First-principles data

With rev-vdW-DF2, we obtain for SiMe2Cl2 adsorbed on bare TiN(100) (adsorbed without dissociation, 0.86/nm²) (remark: partly dissociated, with a bond stretched by over 18%; at best metastable, as a reacted form is lower in r2SCAN+rVV10) a shortest interfacial Cl-Ti bond, adsorbate Cl to substrate Ti of 2.51 Å.
With optB88-vdW, we obtain for AlMeCl2 adsorbed on bare C54-TiSi2(001) (adsorbed without dissociation, 0.64/nm²) (remark: the thin slab distorts; the surface is metastable, as it has a lower form; at best metastable, as a reacted form is lower in r2SCAN+rVV10) a shortest interfacial Cl-Ti bond, adsorbate Cl to substrate Ti of 2.55 Å.
Calculations on WCl<sub>6</sub> on bare TiO<sub>2</sub> anatase (101) (adsorbed without dissociation, 0.86/nm²) with r2SCAN+rVV10 (remark: at best metastable, as a reacted form is lower in r2SCAN+rVV10) yield a shortest interfacial Cl-Ti bond, adsorbate Cl to substrate Ti of 2.92 Å and a largest change in tungsten-chlorine bond length on adsorption of -0.039 Å.